[HSE06 ΔSCF on r²SCAN geometries] amorphous In-Zn oxide (In:Zn = 1:3), Zn atom (neighbours O at 1.86, 1.89 and 1.94 Å; nearest metal Zn at 3.04 Å; 2.13 Å from the defect) at an O vacancy (charge +2; the missing O was bonded to 1 In and 3 Zn; nearest metals Zn at 2.1 Å, Zn at 2.1 Å, In at 2.5 Å, Zn at 2.8 Å and In at 3.3 Å) (remark: not checked against measurements; a learned potential made the glass; without the cell's charged background, about 0.2 eV higher per unit of positive charge): ΔBE(Zn 2p) relative to the Zn mean in the defect-free film = 1.02 eV
[HSE06 ΔSCF on r²SCAN geometries] amorphous phase of In-Ga-Zn-O with 1:3:6 cation stoichiometry, Zn atom (neighbours O at 1.83, 1.89 and 1.99 Å; nearest metal Zn at 2.82 Å; 2.47 Å from the defect) at an O vacancy (charge +2; the missing O was bonded to 1 Ga and 3 Zn; nearest metals Zn at 2.0 Å, Zn at 2.5 Å, Zn at 2.8 Å, Zn at 2.8 Å and Ga at 3.0 Å) (remark: not checked against measurements; a learned potential made the glass; includes a lasting rearrangement of the glass; without the cell's charged background, about 0.2 eV higher per unit of positive charge): ΔBE(Zn 2p) relative to the Zn mean in the defect-free film = 1.16 eV
[r²SCAN ΔSCF] amorphous In-Zn oxide (In:Zn = 1:2), Zn atom (with a share of the trapped electrons; neighbours O at 2.01, 2.03 and 2.06 Å; nearest metal Zn at 2.40 Å; 1.91 Å from the defect) at an O vacancy holding one H (charge -1; as H on metal; the missing O was bonded to 1 In and 3 Zn; nearest metals Zn at 1.9 Å, Zn at 2.1 Å, In at 2.3 Å, Zn at 2.4 Å and Zn at 2.8 Å) (remark: not checked against measurements; a learned potential made the glass; it may ionize in a larger cell; metals trap two of the electrons, and in HSE06 such forms are almost never as stable as charge +1; without the cell's charged background, about 0.2 eV higher per unit of positive charge): ΔBE(Zn 2p) relative to the Zn mean in the defect-free film = -0.40 eV
[PBEsol ΔSCF on HSE06 geometries] Al2O3 on In3GaZn2O8 (both amorphous), Zn atom (bonded to 4 O at 1.95 to 2.07 Å; 1.3 Å from the defect's centre; 0.7 Å into the amorphous In3GaZn2O8 from the interface) at an In vacancy with added 2 H (charge +1; 1.5 Å into the amorphous In3GaZn2O8 from the interface) in a stack (remark: atoms' shifts narrowly missed their lab check; one small model of the interface; includes a wider rearrangement of the stack): Zn 2p BE shift vs. the same atom without the defect = 0.56 eV, Zn 2p ΔBE, initial-state part (with defect minus without, same atom) = 0.36 eV, final-state relaxation contribution to the Zn 2p BE shift vs. the same atom with no defect = 0.20 eV